Calculated properties

crystal, symmetry, system, functional, remark, result
monoclinic hafnium(IV) nitride, No. 12, "(001)-oriented surface, 16.2 Å thick film", HSEsol, doubtful: it includes the strain energy of another functional's geometry, γ_surf 1.49 J/m^2
tetragonal Cs2WClBr5, No. 107, -, r2SCAN, -, lattice constant a 7.578 Å; c-axis lattice parameter 10.70 Å
Sc2CoSnO6, R3, "neutral Sc-on-Co antisite, 40-atom cell, from the pure elements", r2SCAN+rVV10, -, formation energy E_f -5.17 eV
Li3SbNi2O6, C2/m, "(010) surface, 13.4 Å film", LDA+U, doubtful: it includes the strain energy of another functional's geometry, γ_surf 1.65 J/m^2
cubic Ag4InBi, No. 216, "Sn-on-In substitution (SnIn), substitution level 1/4", r2SCAN, -, lattice constant a 7.955 Å; average distance from the impurity site to the 16 nearest atoms 3.337 Å; volumetric strain based on volume per atom -0.011 %
trigonal CaRu2O6, No. 162, -, PBEsol, -, volume 12.4 Å3/atom
Li2BrI, I-42d, "(110) surface, 10.7 Å film", HSE06, -, γ_surf 0.14 J/m^2
Ir2Co5, R-3m, "(11-20) surface, 6.5 Å film", PBEsol, -, γ_surf 2.84 J/m^2
monoclinic NiPtBi2O8, No. 10, "Zr-on-Bi substitution (ZrBi), substitution level 1/4", r2SCAN, -, energy of substitution -7.27 eV
monoclinic Bi2Te2S, No. 12, -, r2SCAN+D3(BJ), -, B0 31 GPa
orthorhombic TaNb5W4Mo4, No. 38, -, r2SCAN, -, "near-Fermi-level density of states (DOS, window half-width ≈ 0.4 eV) 0.611 states/eV per atom; formation energy referenced to the Fmmm phases of Ta3W2Mo2 and Nb3W2Mo2 1.017 meV atom⁻¹"
BeCu2Br4, I-42m, -, PBEsol, -, B0 30 GPa
rhombohedral Mo3W3Si2, No. 155, -, r2SCAN, -, transverse elastic wave velocity in the polycrystal 3.420 km/s; Debye temperature ΘD from the average sound velocity 462.9 K
Mg4Pd5Au, P4/mmm, -, SG4, doubtful: it includes the strain energy of another functional's geometry, heat of formation -0.57 eV atom⁻¹
Mg6Ga5Al, Immm, "neutral Mg vacancy (next to 2 Al, 6 Ga and 4 Mg), 36-atom cell", rMS-RPBEl, -, "near-Fermi-level density of states (DOS, window half-width ≈ 0.4 eV) 0.358 states/eV per atom"
tetragonal Ru2Al3, No. 139, "Pt-on-Al substitution (PtAl) (next to 6 Al and 8 Ru), 3.7% Pt-doped", PBEsol, -, "near-Fermi-level density of states (DOS, window half-width ≈ 0.4 eV) 0.321 states/eV per atom"
tetragonal WIr8, No. 139, -, PET-MAD-S 1.6 (machine-learned potential), -, volume 14.4 Å3/atom
Cd4S2SeTe, Amm2, "neutral Cd-on-Te antisite, 32-atom cell, from the pure elements", r2SCAN, -, formation energy E_f 3.03 eV
orthorhombic Pt4In, No. 74, "(001)-oriented surface, 20.8 Å thick film", PBEsol, -, "near-Fermi-level density of states (DOS, window half-width ≈ 0.2 eV) 0.763 states/eV per atom"
monoclinic Ba2AlGa3Se8, No. 6, -, PBEsol, -, hole effective mass (harmonic mean over directions) 0.778 m0; polycrystalline shear modulus in the Voigt-Reuss-Hill approximation 16.43 GPa; Young's modulus E in the Hill approximation 41.68 GPa; maximum phonon frequency at Γ (simulation cell) 382.5 cm⁻¹; formation energy referenced to the Cccm phases of BaGa2Se4 and BaAl2Se4 0.639 meV atom⁻¹; Poisson's ratio (Voigt–Reuss–Hill average) 0.269
tolbachite (cupric chloride), -, "atomically thin sheet, number of layers: 3", LDA, -, magnetic moment 0.33 μB per atom
tetragonal BaIr4In6, No. 121, -, r2SCAN+SOC, -, calculated energy band gap 0.00 eV
hexagonal CaMgCu, No. 189, -, r2SCAN+D3(BJ)-ATM, -, heat of formation -0.09 eV atom⁻¹
cubic NaSr4B3N6, No. 229, -, HISS, -, calculated energy band gap 3.70 eV